reaction Mo(CH2CHCH2)Cp(CO)2* → Mo(CH2CHCH2)Cp(CO)* + CO* on Mo(110) precovered with 2.9 CH2CHCH2 per nm², lateral cell area: 1.75 nm²
functional: harmonic transition-state theory on optB88-vdW//rev-vdW-DF2
remark: the same calculation in rev-vdW-DF2 missed its lab check on clean surfaces' barriers; the layer rearranges into a higher form than its reference, and a lower one may exist; the search may have missed a lower arrangement of the layer; only an estimate, as no saddle converged; may be too fast, as any rise to the separated fragments isn't counted
log10 of the reaction probability per collision from the gas (300 °C, if the layer doesn't block it): 0.0

reaction Ru(EtCp)2* → Ru(cyclo[C(CHCH3)CHCHCHCH])(EtCp)* + H* on Ru(0001) precovered with 10.1 H per nm², lateral cell area: 1.59 nm²
functional: harmonic transition-state theory on r2SCAN+rVV10//rev-vdW-DF2
remark: the same calculation in rev-vdW-DF2 missed its lab check on clean surfaces' barriers; the search may have missed a lower arrangement of the layer; any barrier to entering the layer is left out; may be too fast, as any rise to the separated fragments isn't counted
log10 of the reaction probability per collision from the gas (300 °C, if the layer doesn't block it): 0.0